First-principles data

RPA@r2SCAN gives tellurium (No. 4) (remark: doubtful: it includes the strain energy of another functional's geometry) a structural energy difference relative to the P41 form of 21.50 meV per atom.